Relaxed structures from a DFT study of these cases:
- an O vacancy with added 2 H near the interface of orthorhombic Hf0.5Zr0.5O2(100) on amorphous Al2O3
- an O vacancy near the interface of orthorhombic Hf0.5Zr0.5O2(100) on amorphous Al2O3

They can include metastable forms and reference structures, such as a clean host or a free molecule. Learned potentials proposed many of the starting structures, and made any amorphous part.

A periodic cell (Al54H2Hf25O180Zr25, charge +2), relaxed in r2SCAN:
286
Lattice="11.3069 0 0 0.0483 11.343 0 0 0 24.4208" pbc="T T T"
O 6.205 1.596 0.095
O 7.106 3.973 0.078
O 3.627 8.195 0.103
O 7.518 8.711 0.108
O 4.492 10.776 0.085
O 1.404 3.421 0.168
O 4.689 4.486 0.211
O 8.625 6.137 0.159
O 10.075 10.112 0.363
O 8.936 2.186 0.451
O 11.13 6.472 0.512
O 1.808 11.006 0.525
Zr 6.415 11.1 0.935
Zr 4.137 6.393 1.039
Zr 1.9 1.658 1.143
Zr 8.86 4.279 1.144
Zr 11.083 8.35 1.22
Hf 1.068 5.08 1.407
Hf 3.239 9.742 1.448
Hf 9.856 0.637 1.536
Hf 5.534 3.047 1.451
Hf 7.534 7.231 1.497
O 3.779 1.825 1.807
O 8.161 10.954 1.963
O 10.641 4.038 2.065
O 1.531 8.609 2.06
O 5.91 6.19 2.231
O 9.426 7.937 2.415
O 0.391 1.153 2.498
O 2.779 5.653 2.52
O 5.069 10.224 2.467
O 7.293 3.424 2.576
O 6.055 1.221 2.697
O 3.845 8.008 2.724
O 1.615 3.405 2.782
O 8.351 5.686 2.794
O 10.563 10.281 2.833
O 0.349 6.403 3.106
O 7.074 8.551 3.109
O 2.621 10.952 3.113
O 9.364 1.772 3.209
O 4.856 3.948 3.218
Zr 4.325 0.659 3.702
Zr 8.785 9.68 3.691
Zr 11.12 2.91 3.776
Zr 2.086 7.44 3.773
Zr 6.566 5.142 3.856
Hf 7.529 1.861 4.068
Hf 3.046 4.099 4.102
Hf 9.854 6.389 4.069
Hf 5.299 8.664 4.07
Hf 0.78 10.915 4.076
O 3.136 2.033 4.622
O 0.9 8.873 4.639
O 7.676 11.126 4.621
O 9.962 4.352 4.67
O 5.415 6.624 4.71
O 0.109 1.29 5.133
O 2.376 5.833 5.127
O 9.175 8.112 5.093
O 4.654 10.401 5.113
O 6.901 3.55 5.207
O 5.76 1.324 5.363
O 1.264 3.566 5.403
O 8.055 5.854 5.4
O 3.513 8.136 5.363
O 10.31 10.394 5.404
O 8.8 2.04 5.838
O 11.082 6.582 5.821
O 6.575 8.858 5.826
O 2.046 11.095 5.825
O 4.302 4.298 5.856
Zr 1.917 1.799 6.384
Zr 8.701 4.1 6.412
Zr 4.181 6.375 6.395
Zr 10.953 8.652 6.369
Zr 6.465 10.921 6.365
Hf 9.947 0.63 6.703
Hf 5.461 2.888 6.739
Hf 0.914 5.155 6.714
Hf 7.699 7.433 6.719
Hf 3.228 9.709 6.705
O 3.751 1.728 7.292
O 10.528 3.993 7.324
O 6.032 6.267 7.288
O 1.49 8.591 7.276
O 8.273 10.838 7.303
O 2.674 5.674 7.715
O 0.412 1.125 7.75
O 7.224 3.419 7.811
O 9.46 7.974 7.777
O 5.007 10.207 7.786
O 6.112 1.157 8.03
O 1.565 3.391 8.037
O 8.394 5.678 8.029
O 3.858 7.965 7.979
O 10.611 10.215 8
O 9.349 1.76 8.508
O 4.862 3.978 8.512
O 0.302 6.302 8.464
O 7.113 8.527 8.527
O 2.64 10.797 8.469
Zr 2.05 7.42 8.948
Zr 4.344 0.567 9.017
Zr 11.072 2.871 9.039
Zr 6.562 5.172 9.047
Zr 8.81 9.761 9.045
Hf 3.047 3.974 9.344
Hf 9.791 6.466 9.337
Hf 0.784 10.844 9.269
Hf 7.536 1.869 9.406
Hf 5.302 8.593 9.393
O 3.133 1.937 9.905
O 5.269 6.558 9.85
O 0.804 8.804 9.889
O 7.634 11.15 9.995
O 10.133 4.44 10.073
O 2.341 5.723 10.224
O 0.118 1.205 10.333
O 6.942 3.591 10.43
O 9.165 8.19 10.46
O 4.662 10.331 10.499
O 8.039 5.896 10.597
O 3.376 8.079 10.621
O 10.272 10.471 10.631
O 5.687 1.338 10.713
O 1.29 3.436 10.701
O 8.861 2.107 11.145
O 1.998 10.883 11.1
O 4.238 4.211 11.224
O 10.986 6.699 11.176
O 6.496 8.777 11.213
Zr 1.867 1.521 11.531
Zr 3.938 6.274 11.563
Zr 10.965 8.762 11.594
Zr 8.66 4.207 11.691
Hf 0.713 5.112 11.679
Zr 6.439 10.882 11.743
Hf 7.789 7.429 12.047
Hf 9.98 0.729 12.069
Hf 5.367 2.772 12.15
Hf 3.316 9.573 12.1
O 5.922 6.205 12.296
O 8.403 10.744 12.646
O 3.483 1.912 12.701
O 10.578 4.166 12.71
O 2.211 5.859 12.744
H 6.184 5.429 12.812
O 1.366 8.501 12.817
O 0.375 1.629 12.934
O 7.059 3.541 13.006
O 6.293 1.031 13.215
O 8.384 5.745 13.196
O 9.454 8.145 13.23
O 3.935 7.696 13.265
O 4.875 10.311 13.259
O 10.838 10.34 13.271
O 2.481 10.632 13.654
O 9.412 2.056 13.825
Al 10.994 2.979 14.007
Al 5.693 7.635 13.972
Al 9.196 9.823 14.009
Al 2.045 7.111 14.067
Al 3.004 2.674 14.24
O 4.436 3.675 14.213
Al 1.039 9.829 14.218
Al 7.888 2.754 14.347
O 1.483 3.562 14.371
O 0.289 6.359 14.56
Al 3.814 11.028 14.747
Al 6.592 0.256 14.796
Al 7.695 5.71 14.845
O 5.913 5.938 14.806
Al 10.122 7.313 14.776
Al 4.434 5.078 15.237
O 7.977 10.444 15.216
O 2.859 1.287 15.281
O 2.787 5.844 15.318
O 1.677 8.422 15.27
O 10.231 8.993 15.441
O 7.186 1.713 15.502
O 8.088 4.112 15.482
Al 0.971 4.94 15.486
O 10.761 3.895 15.635
O 5.358 8.283 15.633
O 0.764 10.913 15.68
O 5.186 0.078 15.799
O 8.878 6.633 15.804
H 4.638 8.941 15.797
O 3.406 9.986 16.258
Al 1.716 0.759 16.516
Al 9.369 3.939 16.729
Al 11.1 9.884 16.7
Al 2.364 8.695 16.878
O 4.427 4.832 16.989
Al 8.296 10.24 16.97
Al 7.388 1.92 17.2
Al 6.194 8.052 17.194
O 9.129 2.277 17.35
O 1.245 5.208 17.271
O 7.9 8.597 17.425
Al 4.48 10.999 17.446
Al 2.973 5.702 17.543
O 6.704 6.368 17.462
O 9.89 10.846 17.489
O 7.343 0.213 17.727
O 0.559 1.423 17.689
Al 8.631 6.856 17.743
O 3.196 7.429 17.741
O 0.906 9.178 17.85
O 2.836 0.513 17.855
O 6.474 3.165 17.85
Al 5.951 4.787 17.925
O 5.343 9.41 17.916
O 9.086 5.073 18.038
O 10.419 7.189 18.239
Al 10.2 1.165 18.252
Al 0.264 5.861 18.617
O 5.124 0.305 18.988
Al 1.711 1.101 19.167
O 3.197 5.387 19.339
Al 0.143 8.345 19.328
Al 6.97 0.107 19.458
O 1.298 6.998 19.49
Al 5.048 9.255 19.634
O 1.745 2.864 19.721
O 5.914 4.912 19.685
O 8.047 6.808 19.716
O 10.284 2.125 19.781
O 10.919 4.764 19.827
Al 3.126 7.266 19.806
O 5.087 7.499 19.819
O 3.284 9.208 19.869
O 0.57 11.202 19.922
O 8.85 0.192 19.973
Al 9.104 5.131 20.004
O 9.896 8.903 20.137
O 6.87 1.627 20.349
O 4.502 2.838 20.336
O 8.173 3.698 20.32
Al 3.118 3.902 20.26
Al 6.365 6.443 20.337
O 6.484 10.027 20.346
Al 4.5 1.085 20.434
Al 0.159 3.219 20.424
O 2.811 0.562 20.5
Al 6.331 3.368 20.517
Al 8.667 1.982 20.629
Al 10.303 10.6 20.649
Al 2.108 10.262 20.747
O 0.882 8.962 20.976
Al 8.952 7.716 21.155
O 9.341 6.007 21.594
O 3.092 7.188 21.799
O 2.554 4.319 21.937
O 5.041 0.301 21.953
O 7.769 8.718 22.038
O 0.268 2.779 22.13
O 6.442 6.254 22.075
Al 6.363 10.31 22.101
O 6.289 3.504 22.31
O 8.79 2.063 22.392
O 0.494 6.389 22.434
Al 0.299 8.147 22.418
O 2.81 10.126 22.421
O 10.344 10.596 22.395
O 5.324 8.908 22.532
Al 2.151 5.928 22.634
Al 3.623 8.582 22.802
Al 1.84 3.008 22.93
O 9.893 8.018 22.907
Al 3.679 0.168 23.1
Al 6.606 7.784 23.104
Al 10.084 6.022 23.308
O 2.765 1.62 23.396
Al 7.366 2.477 23.445
Al 10.221 2.492 23.408
Al 6.065 4.975 23.406
Al 8.859 9.604 23.407
O 7.466 10.899 23.376
O 10.054 4.241 23.784
O 0.833 8.967 23.842
Al 0.263 10.71 23.82
O 11.15 1.129 24.249
O 5.925 6.692 24.328
O 2.414 5.851 24.368

A periodic cell (Al54H2Hf25O180Zr25, charge +2), relaxed in r2SCAN:
286
Lattice="11.3069 0 0 0.0483 11.343 0 0 0 24.4208" pbc="T T T"
O 6.186 1.577 0.109
O 7.087 3.956 0.088
O 3.605 8.176 0.114
O 7.492 8.689 0.104
O 4.47 10.759 0.094
O 1.374 3.394 0.182
O 4.669 4.469 0.231
O 8.602 6.118 0.16
O 10.055 10.076 0.375
O 8.919 2.166 0.468
O 11.108 6.441 0.52
O 1.789 10.978 0.527
Zr 6.405 11.081 0.932
Zr 4.127 6.381 1.047
Zr 1.897 1.633 1.146
Zr 8.849 4.265 1.15
Zr 11.081 8.316 1.219
Hf 1.062 5.064 1.419
Hf 9.85 0.618 1.542
Hf 5.528 3.038 1.465
Hf 7.528 7.224 1.495
Hf 3.232 9.73 1.459
O 3.774 1.817 1.817
O 8.15 10.942 1.965
O 10.635 4.029 2.067
O 1.527 8.598 2.062
O 5.907 6.187 2.23
O 9.422 7.932 2.42
O 0.39 1.148 2.502
O 2.778 5.651 2.537
O 5.068 10.223 2.48
O 7.293 3.424 2.585
O 6.057 1.221 2.711
O 3.848 8.009 2.735
O 1.615 3.405 2.794
O 8.352 5.684 2.796
O 10.559 10.287 2.851
O 0.353 6.409 3.105
O 7.076 8.548 3.114
O 2.624 10.955 3.121
O 9.369 1.767 3.213
O 4.86 3.948 3.227
Zr 4.331 0.667 3.711
Zr 8.782 9.681 3.691
Zr 11.121 2.913 3.776
Zr 2.093 7.447 3.777
Zr 6.57 5.151 3.858
Hf 7.536 1.873 4.073
Hf 3.05 4.111 4.11
Hf 9.856 6.402 4.065
Hf 5.304 8.683 4.079
Hf 0.783 10.925 4.087
O 3.151 2.045 4.633
O 0.919 8.885 4.64
O 7.695 11.138 4.628
O 9.969 4.365 4.659
O 5.42 6.641 4.704
O 0.13 1.307 5.142
O 2.394 5.855 5.147
O 9.193 8.13 5.099
O 4.674 10.423 5.136
O 6.919 3.569 5.213
O 5.78 1.344 5.37
O 1.282 3.587 5.408
O 8.068 5.876 5.39
O 3.528 8.165 5.374
O 10.344 10.406 5.425
O 8.821 2.058 5.838
O 11.101 6.597 5.816
O 6.591 8.879 5.83
O 2.065 11.111 5.847
O 4.319 4.323 5.854
Zr 1.937 1.823 6.393
Zr 8.73 4.127 6.402
Zr 4.211 6.406 6.394
Zr 10.994 8.666 6.373
Zr 6.504 10.943 6.372
Hf 9.977 0.655 6.709
Hf 5.484 2.921 6.738
Hf 0.948 5.185 6.715
Hf 7.748 7.463 6.712
Hf 3.26 9.739 6.724
O 3.779 1.747 7.301
O 10.565 4.023 7.295
O 6.066 6.299 7.269
O 1.528 8.62 7.284
O 8.319 10.844 7.303
O 2.718 5.702 7.742
O 0.449 1.147 7.759
O 7.251 3.465 7.809
O 9.509 8 7.774
O 5.046 10.25 7.825
O 6.156 1.19 8.014
O 1.593 3.431 8.043
O 8.431 5.727 8.006
O 3.909 8.005 7.979
O 10.668 10.24 8.024
O 9.388 1.795 8.488
O 4.88 4.034 8.503
O 0.352 6.333 8.463
O 7.166 8.559 8.521
O 2.686 10.823 8.535
Zr 4.383 0.642 9.024
Zr 11.089 2.922 9.028
Zr 6.596 5.238 9.022
Zr 2.106 7.461 8.964
Zr 8.883 9.752 9.044
Hf 3.058 4.097 9.339
Hf 9.855 6.455 9.345
Hf 0.817 10.877 9.298
Hf 7.572 1.932 9.376
Hf 5.358 8.68 9.389
O 5.329 6.654 9.831
O 3.181 2.029 9.922
O 0.885 8.842 9.915
O 10.027 4.421 9.965
O 7.741 11.202 9.97
O 0.163 1.253 10.33
O 2.379 5.827 10.274
O 6.911 3.639 10.406
O 9.289 8.188 10.45
O 5.741 1.388 10.649
O 8.053 5.952 10.57
O 3.439 8.216 10.606
O 4.766 10.421 10.581
O 1.301 3.542 10.719
O 10.352 10.472 10.66
O 8.845 2.117 11.133
O 4.231 4.341 11.184
O 11.086 6.652 11.249
O 6.637 8.887 11.188
O 2.062 10.945 11.249
Zr 1.907 1.618 11.52
Zr 4.04 6.431 11.555
Zr 11.086 8.749 11.623
Zr 8.674 4.259 11.651
Zr 6.627 10.962 11.693
Hf 0.864 5.115 11.911
Hf 10.03 0.757 12.041
Hf 5.378 2.919 12.009
Hf 7.885 7.472 12.035
Hf 3.479 9.673 12.124
O 6.011 6.253 12.287
O 10.496 4.15 12.608
O 3.497 1.964 12.721
H 6.286 5.414 12.692
O 8.503 10.783 12.685
O 2.393 6.09 12.769
O 0.394 1.65 12.931
O 1.473 8.561 12.887
O 7.023 3.732 12.954
O 6.432 1.361 13.085
O 4.229 7.94 13.121
O 8.479 5.808 13.175
O 9.545 8.187 13.209
O 10.995 10.371 13.285
O 5.328 10.466 13.431
O 9.369 2.015 13.767
O 1.388 3.912 13.844
Al 10.935 2.995 13.911
Al 5.876 7.684 13.967
Al 9.394 9.845 14.002
O 2.9 10.396 13.958
Al 2.907 2.909 14.135
O 4.425 3.797 14.111
Al 1.945 7.131 14.146
Al 7.736 2.589 14.156
Al 1.226 9.879 14.28
Al 5.862 0.512 14.504
O 0.269 6.349 14.498
Al 7.708 5.595 14.772
O 5.942 5.996 14.822
Al 10.085 7.289 14.758
Al 4.233 9.925 15.105
H 8.098 0.172 15.185
Al 4.439 5.135 15.217
O 2.749 5.828 15.312
O 8.328 10.553 15.298
O 7.09 1.478 15.386
O 8.068 3.953 15.351
Al 0.971 4.906 15.424
O 1.712 8.4 15.363
O 10.306 8.942 15.45
O 2.305 2.14 15.505
O 5.363 8.527 15.472
O 10.803 3.816 15.562
O 0.828 10.957 15.703
O 8.874 6.523 15.769
O 4.928 0.066 15.864
Al 1.641 0.966 16.524
Al 9.335 3.843 16.635
O 3.302 9.875 16.621
Al 11.146 9.9 16.7
O 4.41 4.815 16.956
Al 6.134 8.097 17.041
Al 2.302 8.567 17.044
Al 7.327 1.837 17.095
Al 8.335 10.192 17.071
O 1.201 5.165 17.233
O 9.077 2.178 17.255
O 7.887 8.541 17.314
O 6.63 6.391 17.433
Al 2.941 5.582 17.58
O 9.918 10.776 17.573
Al 4.332 11.019 17.551
O 7.323 0.165 17.727
O 6.447 3.137 17.67
Al 8.56 6.783 17.692
O 2.784 0.662 17.846
O 0.454 1.4 17.774
O 3.176 7.297 17.817
Al 5.946 4.759 17.87
O 0.826 9.101 17.901
O 8.998 4.976 17.96
O 5.388 9.393 17.953
Al 10.112 1.124 18.288
O 10.343 7.097 18.254
Al 0.218 5.796 18.593
O 5.084 0.326 18.999
Al 1.641 1.074 19.187
Al 0.064 8.265 19.343
O 3.141 5.293 19.366
Al 6.896 0.082 19.453
O 1.239 6.925 19.493
O 5.891 4.84 19.633
Al 5.028 9.152 19.635
O 7.998 6.743 19.695
O 10.195 2.104 19.798
O 1.68 2.819 19.777
O 10.851 4.708 19.793
Al 3.082 7.189 19.817
O 5.017 7.417 19.883
O 3.247 9.158 19.853
O 8.796 0.155 19.974
Al 9.049 5.089 19.973
O 0.528 11.165 19.977
O 9.835 8.859 20.136
O 8.112 3.67 20.334
Al 3.058 3.835 20.303
Al 6.321 6.369 20.319
O 6.819 1.601 20.355
O 4.457 2.802 20.384
Al 0.085 3.181 20.435
O 6.418 10.006 20.36
O 2.771 0.506 20.494
Al 4.445 1.052 20.459
Al 6.277 3.335 20.548
Al 8.6 1.95 20.645
Al 2.062 10.207 20.741
Al 10.252 10.556 20.652
O 0.835 8.898 20.971
Al 8.901 7.665 21.144
O 9.309 5.966 21.576
O 3.041 7.146 21.815
O 4.995 0.279 21.977
O 2.514 4.277 21.973
O 7.735 8.677 22.032
O 0.21 2.749 22.142
O 6.411 6.205 22.065
Al 6.31 10.288 22.11
O 6.245 3.477 22.333
O 8.742 2.03 22.407
O 0.457 6.339 22.448
Al 0.263 8.098 22.421
O 2.77 10.082 22.42
O 10.289 10.548 22.402
O 5.286 8.875 22.541
Al 2.115 5.887 22.656
Al 3.585 8.542 22.806
Al 1.781 2.968 22.94
O 9.859 7.971 22.91
Al 3.627 0.127 23.109
Al 6.574 7.749 23.089
Al 10.047 5.99 23.296
O 2.717 1.584 23.401
Al 10.176 2.46 23.418
Al 6.038 4.954 23.417
Al 8.833 9.569 23.402
O 7.429 10.867 23.377
Al 7.332 2.461 23.457
O 10.013 4.214 23.783
O 0.804 8.932 23.837
Al 0.23 10.674 23.819
O 11.119 1.093 24.246
O 5.903 6.665 24.321
O 2.396 5.832 24.387

A periodic cell (Al54H2Hf25O180Zr25, charge +2), relaxed in r2SCAN:
286
Lattice="11.3069 0 0 0.0483 11.343 0 0 0 24.4208" pbc="T T T"
O 6.18 1.575 0.103
O 7.083 3.952 0.085
O 3.603 8.171 0.116
O 7.5 8.679 0.102
O 4.466 10.758 0.095
O 1.366 3.389 0.175
O 4.666 4.466 0.226
O 8.601 6.111 0.158
O 10.056 10.07 0.376
O 8.918 2.161 0.469
O 11.105 6.435 0.519
O 1.784 10.973 0.53
Zr 6.401 11.079 0.93
Zr 4.123 6.376 1.046
Zr 1.891 1.629 1.143
Zr 8.845 4.258 1.148
Zr 11.077 8.31 1.22
Hf 1.058 5.058 1.415
Hf 9.847 0.611 1.54
Hf 5.521 3.033 1.46
Hf 7.525 7.216 1.494
Hf 3.227 9.726 1.457
O 3.767 1.811 1.813
O 8.146 10.935 1.965
O 10.63 4.024 2.065
O 1.521 8.595 2.065
O 5.902 6.181 2.227
O 9.417 7.925 2.42
O 0.385 1.14 2.501
O 2.771 5.645 2.535
O 5.063 10.216 2.479
O 7.286 3.418 2.578
O 6.051 1.214 2.703
O 3.84 8.004 2.737
O 1.61 3.397 2.787
O 8.345 5.677 2.795
O 10.553 10.279 2.854
O 0.346 6.404 3.104
O 7.069 8.54 3.112
O 2.619 10.946 3.123
O 9.364 1.761 3.209
O 4.852 3.942 3.221
Zr 4.325 0.659 3.707
Zr 8.775 9.672 3.69
Zr 11.115 2.906 3.772
Zr 2.085 7.441 3.777
Zr 6.562 5.145 3.855
Hf 7.53 1.865 4.064
Hf 3.042 4.107 4.103
Hf 9.849 6.395 4.063
Hf 5.297 8.676 4.077
Hf 0.778 10.915 4.086
O 3.144 2.04 4.628
O 0.916 8.877 4.646
O 7.69 11.13 4.627
O 9.961 4.357 4.654
O 5.41 6.633 4.7
O 0.123 1.298 5.138
O 2.385 5.849 5.145
O 9.184 8.121 5.099
O 4.665 10.415 5.134
O 6.911 3.559 5.201
O 5.772 1.335 5.36
O 1.273 3.583 5.401
O 8.062 5.866 5.392
O 3.522 8.157 5.383
O 10.34 10.394 5.429
O 8.816 2.049 5.829
O 4.311 4.32 5.844
O 11.093 6.591 5.816
O 6.584 8.871 5.828
O 2.057 11.104 5.848
Zr 1.929 1.818 6.386
Zr 8.723 4.115 6.396
Zr 4.202 6.399 6.393
Zr 10.988 8.655 6.381
Zr 6.493 10.932 6.365
Hf 9.967 0.643 6.704
Hf 5.47 2.914 6.721
Hf 0.94 5.181 6.713
Hf 7.74 7.457 6.711
Hf 3.244 9.731 6.729
O 3.768 1.738 7.29
O 10.559 4.018 7.288
O 6.057 6.294 7.258
O 1.517 8.614 7.298
O 8.307 10.838 7.304
O 2.708 5.699 7.739
O 0.442 1.137 7.753
O 7.238 3.45 7.784
O 9.498 7.989 7.777
O 5.032 10.242 7.825
O 6.135 1.177 7.999
O 1.589 3.427 8.032
O 8.416 5.719 8.017
O 3.892 8 8.002
O 10.651 10.23 8.035
O 9.383 1.791 8.471
O 4.871 4.033 8.484
O 0.34 6.331 8.471
O 7.15 8.553 8.517
O 2.674 10.819 8.54
Zr 4.365 0.643 9.025
Zr 11.093 2.905 9.011
Zr 6.578 5.234 9.01
Zr 2.1 7.447 8.994
Zr 8.861 9.736 9.051
Hf 7.557 1.905 9.332
Hf 3.053 4.107 9.329
Hf 0.805 10.859 9.302
Hf 9.842 6.439 9.355
Hf 5.336 8.688 9.385
O 5.351 6.647 9.82
O 3.159 2.035 9.901
O 10.011 4.393 9.944
O 0.901 8.837 9.942
O 7.726 11.208 9.953
O 0.153 1.239 10.326
O 2.376 5.82 10.27
O 6.912 3.613 10.367
O 9.275 8.165 10.448
O 5.725 1.411 10.646
O 8.035 5.919 10.615
O 4.751 10.432 10.58
O 1.282 3.544 10.711
O 3.502 8.2 10.67
O 10.341 10.454 10.672
O 8.845 2.085 11.104
O 4.261 4.349 11.159
O 6.673 8.956 11.155
O 11.079 6.643 11.25
O 2.064 10.958 11.251
Zr 1.903 1.632 11.505
Zr 8.625 4.156 11.564
Zr 4.132 6.411 11.602
Zr 11.058 8.732 11.642
Zr 6.601 11.012 11.681
Hf 0.895 5.133 11.902
Hf 5.392 2.956 12.043
Hf 7.77 7.52 12.009
Hf 10.035 0.738 12.052
Hf 3.44 9.695 12.142
O 5.978 6.545 12.359
O 10.464 4.218 12.633
O 3.491 1.983 12.697
O 2.425 6.06 12.748
O 8.487 10.798 12.689
O 0.388 1.671 12.918
O 7.079 3.7 12.932
O 1.482 8.61 12.853
O 6.403 1.351 13.085
O 8.573 5.745 13.23
O 9.549 8.17 13.241
H 9.527 5.51 13.321
O 10.973 10.382 13.3
O 4.007 7.929 13.359
O 5.306 10.45 13.412
O 9.38 2.033 13.764
O 1.39 3.919 13.825
Al 10.944 3.019 13.902
Al 5.81 7.613 13.964
Al 9.361 9.843 14.002
O 2.884 10.445 13.969
Al 2.907 2.916 14.113
O 4.44 3.786 14.091
Al 2.155 7.214 14.083
Al 7.757 2.613 14.175
Al 1.22 9.899 14.284
Al 5.87 0.494 14.505
O 0.294 6.391 14.467
Al 7.67 5.652 14.839
Al 10.166 7.368 14.837
O 5.921 5.977 14.863
Al 4.24 9.895 15.082
H 8.095 0.188 15.195
Al 4.439 5.101 15.227
O 2.776 5.831 15.296
O 1.708 8.41 15.344
O 8.314 10.567 15.308
O 7.089 1.494 15.383
O 8.065 3.994 15.354
Al 0.994 4.971 15.39
O 2.344 2.162 15.502
O 10.812 3.865 15.54
O 5.411 8.531 15.472
O 10.308 9.008 15.491
O 0.844 10.988 15.707
O 8.92 6.543 15.773
O 4.944 0.038 15.859
Al 1.684 0.984 16.513
Al 9.349 3.886 16.617
O 3.32 9.85 16.61
Al 11.172 9.954 16.727
O 4.414 4.8 16.968
Al 6.167 8.108 17.031
Al 2.301 8.556 17.028
Al 7.341 1.848 17.094
Al 8.357 10.208 17.082
O 9.096 2.209 17.209
O 1.209 5.183 17.218
O 7.917 8.556 17.333
O 6.661 6.394 17.416
Al 4.35 10.994 17.542
Al 2.948 5.577 17.587
O 9.934 10.825 17.592
O 7.353 0.186 17.743
O 6.468 3.15 17.671
Al 8.58 6.797 17.714
O 2.802 0.642 17.84
O 0.497 1.435 17.758
O 3.173 7.292 17.817
Al 5.959 4.768 17.869
O 0.837 9.107 17.903
O 9.01 4.987 17.963
O 5.405 9.385 17.954
Al 10.152 1.187 18.224
O 10.361 7.099 18.256
Al 0.229 5.791 18.594
O 5.096 0.318 18.989
Al 1.666 1.064 19.185
Al 0.079 8.265 19.348
O 3.141 5.287 19.37
Al 6.903 0.071 19.465
O 1.244 6.919 19.501
O 5.904 4.847 19.631
Al 5.028 9.143 19.632
O 8.006 6.747 19.694
O 10.181 2.074 19.777
O 1.681 2.805 19.782
O 10.856 4.688 19.782
Al 3.085 7.186 19.819
O 5.019 7.408 19.881
O 3.251 9.15 19.853
Al 9.056 5.079 19.973
O 0.542 11.164 19.975
O 8.748 0.122 20.061
O 9.848 8.858 20.135
O 8.121 3.656 20.33
Al 3.055 3.828 20.306
Al 6.33 6.373 20.323
O 6.799 1.604 20.352
O 4.459 2.804 20.377
Al 0.077 3.155 20.424
O 6.406 9.996 20.363
O 2.792 0.498 20.49
Al 4.47 1.05 20.453
Al 6.279 3.338 20.542
Al 8.588 1.924 20.649
Al 2.071 10.205 20.741
Al 10.251 10.562 20.652
O 0.848 8.894 20.974
Al 8.911 7.666 21.145
O 9.316 5.961 21.57
O 3.048 7.139 21.818
O 5.005 0.279 21.98
O 2.507 4.27 21.973
O 7.74 8.677 22.03
O 0.199 2.733 22.133
O 6.423 6.205 22.066
Al 6.316 10.282 22.112
O 6.242 3.481 22.327
O 8.734 2.028 22.409
O 0.459 6.337 22.447
Al 0.268 8.097 22.422
O 2.776 10.079 22.421
O 10.307 10.54 22.404
O 5.291 8.871 22.549
Al 2.115 5.881 22.655
Al 3.589 8.537 22.807
Al 1.771 2.958 22.933
O 9.861 7.966 22.907
Al 3.632 0.126 23.104
Al 6.581 7.747 23.092
Al 10.049 5.984 23.294
O 2.71 1.577 23.397
Al 10.17 2.453 23.419
Al 6.037 4.954 23.416
Al 8.837 9.566 23.401
O 7.431 10.86 23.383
Al 7.322 2.46 23.451
O 10.013 4.208 23.78
O 0.807 8.925 23.842
Al 0.234 10.668 23.821
O 11.117 1.089 24.246
O 5.9 6.662 24.319
O 2.393 5.826 24.387
